{"formula": "monoclinic Cl24Ge4PdRb6", "sg": "Cm, no. 8", "xc": "r2SCAN+rVV10", "net magnetic moment μ [μ_B/atom]": 0.00}
{"formula": "Sr3PbSeS3", "sg": "P4/mmm", "xc": "r2SCAN+rVV10", "net magnetic moment μ [μ_B/atom]": 0.00}
{"formula": "tetragonal Cu2HfNb4", "sg": "I4mm, no. 107", "xc": "DFT-r2SCAN", "net magnetic moment μ [μ_B/atom]": 0.00}
{"formula": "HfTi3W2Al2", "sg": "Pn-3m", "xc": "DFT-PBEsol", "net magnetic moment μ [μ_B/atom]": 0.00}
{"formula": "tetragonal Ag6GeO8Se", "sg": "I41/amd, no. 141", "xc": "r2SCAN+rVV10", "net magnetic moment μ [μ_B/atom]": 0.00}
{"formula": "tetragonal BH4Pd5", "sg": "I4, no. 79", "xc": "DFT-r2SCAN", "net magnetic moment μ [μ_B/atom]": 0.00}
{"formula": "monoclinic Au2SiTe3", "sg": "Cc, no. 9", "xc": "r2SCAN+rVV10", "net magnetic moment μ [μ_B/atom]": 0.00}
{"formula": "matlockite-type lead fluorobromide", "xc": "DFT-r2SCAN", "net magnetic moment μ [μ_B/atom]": 0.00}
{"formula": "tetragonal FHY", "sg": "P4/nmm, no. 129", "xc": "rev-vdW-DF2", "net magnetic moment μ [μ_B/atom]": 0.00}
{"formula": "Mo7N6", "sg": "R-3m", "xc": "DFT-r2SCAN", "net magnetic moment μ [μ_B/atom]": 0.00}
{"formula": "tetragonal Ba2O8Si2Ti", "sg": "P4bm, no. 100", "xc": "DFT-r2SCAN", "net magnetic moment μ [μ_B/atom]": 0.00}
{"formula": "trigonal Al3CuN2O2", "sg": "P-3m1, no. 164", "xc": "r2SCAN+rVV10", "net magnetic moment μ [μ_B/atom]": 0.00}